When the band of the O-H stretch of weakly hydrogen-bonded OH bonded to Hf and Si (one mode per cell) at the reacting site after the step O-HfBr3* + NH3 → O-HfBr2(NH2)* + HBr (earlier: HfBr4 binds at O-H and loses Br as HBr) on hydroxylated α-cristobalite SiO2(101) (single silanols, 4.9 OH/nm²) (A_cell = 1.6 nm²) is calculated with GGA-PBEsol (remark: not checked against measurements; another conformer than in r2SCAN+rVV10; the product may have lower forms; rough, from few k-points), the infrared intensity (per cell, summed over both in-plane directions) is 180 km/mol.
When B_i at the 90° C-core Shockley partial in the basal plane of hexagonal SiC (P63mc, No. 186) (4H polytype, Burgers vector 1/3⟨1-100⟩, line along ⟨11-20⟩, glide plane (0001), core structure: glide set, with the single-period reconstruction, one defect per 12.3 Å of line) is calculated with HSE06 on r²SCAN geometries (remark: not checked against measurements), the most stable charge state (at the core, Fermi level at mid-gap) is -1 e, the most stable charge state (in the bulk, Fermi level at mid-gap) is 1 e, the transition level above the bulk valence band (+1/-1, at the core) is 1.54 eV, the transition level above the bulk valence band (+3/+2, in the bulk) is 1.02 eV, the transition level above the bulk valence band (+2/+1, in the bulk) is 1.48 eV and the transition level above the bulk valence band (+1/-1, in the bulk) is 2.61 eV.
We ran r²SCAN+rVV10 on the ligand transfer Cl* + Hacac → acac* + HCl, which hands acac to a top Hf atom (originally bonded to 4 O and 3 Cl) on chlorinated monoclinic HfO2(-111), with 9.2 Cl per nm² (1.31 nm² cell) (remark: this method missed its lab check on barriers; a far lower form of the product probably exists; a higher saddle may lie on the way; a lower path may exist; includes the strain of a crowded layer) and found that its reverse barrier (from the adsorbed products) is 0.87 eV.
We ran HSE06 on r²SCAN+rVV10 geometries on Zn-substituted polar orthorhombic Hf0.5Zr0.5O2 with Zn on 3.12% of cation sites and 1.56% of the O sites vacant to compensate it ((001) thin film, in-plane biaxial strain -2%, one Zr16Hf15ZnO63 quasirandom supercell, homogeneous ferroelectric switching along the polar/spacer layer-exchange path) (remark: not checked against measurements) and found that its switching barrier is 59.5 meV per formula unit.
We ran GGA-PBEsol on the band of the bend of OH bonded to two Al and Ru (mixed with the bend of OH bonded to two Al; the 3rd highest in wavenumber of 3 such; 2 modes per cell) at the reacting site after the step O-H* + RuCp2 → O-Ru(C5H5)* + CpH on hydroxylated α-Al2O3(0001), with 15.3 bridging OH per nm² (1.4 nm² cell) (remark: not checked against measurements; the product may have lower forms; rough, from few k-points) and found that its infrared intensity (per cell, summed over both in-plane directions) is 380 km/mol.
We ran r²SCAN molecular dynamics on one impact of a neutral 50 eV Ar atom on (0001) face of β-Si3N4 with 6.0 × 10¹⁴ NH2/cm² and 6.0 × 10¹⁴ NH/cm² (normally incident, aim offset 0.1 Å from the highest Si atom, line passing H (0.9 Å above the top) at 0.52 Å and N (at the top) at 0.98 Å, slab 0 K, depth origin at the host's highest atom, increasing downward, negative above) (remark: one trajectory, not a mean) and found that its kinetic energy of the projectile (at 29.3 fs) is 15.99 eV, its kinetic energy of the projectile (at 31.8 fs) is 10.02 eV, its kinetic energy of the projectile (at 60 fs) is 2.16 eV, its kinetic energy of the projectile (at 93.5 fs) is 3.24 eV, its kinetic energy of the projectile (at 124.1 fs) is 3.27 eV and its kinetic energy of the projectile (at 155.5 fs) is 3.27 eV.
When V_O near the interface of SiO2 on Si0.75Ge0.25(001), Si0.75Ge0.25 lattice-matched in plane to Si (2.0 Å into the amorphous SiO2 from interface 1, total charge +1, reaction: among the atoms of Si-H-Si, a step that breaks Si-H and forms Si-Si and O-H) is calculated with r²SCAN (remark: one path at one site in one model; a more direct path may be much lower; the products have a lower arrangement; not checked against measurements), the reverse barrier is 1.63 eV.
When V-substituted 4H-SiC (P63mc, 2.78% of C atoms replaced, dopant density 1.3×10²¹ cm⁻³) (periodic dopant array (neutral), hexagonal site, first shell 4 Si, lattice not relaxed for doping (undoped r2SCAN), Cs point group at the site, without SOC) is calculated with LAK on r²SCAN geometries (remark: not checked against measurements; another form is close in energy, and other methods may prefer it), the share of the conduction band edge on V is 11 % and the spin splitting of the conduction band edge (minority minus majority) is 0.002 eV.